[r²SCAN+rVV10] antiperovskite Mn3NPt (remark: not the ground state): magnetic moment = 2.20 μ_B/atom
[optB88-vdW+U] Cl4Fr2I2Mn [No. 139], +0.5% equibiaxial strain in (001): magnetic moment = 0.34 μ_B/atom